DFT results

monoclinic Al5Ni2Ru3 [P2/m, No. 10] was studied in DFT-r2SCAN, where its DOS within ~0.2 eV of E_F equals 0.197 states/eV per atom.
Within mBJ, LiSr2AuO4 [P4/mmm] is found to have a hole conductivity effective mass (directional harmonic mean) of 1.532 m_e.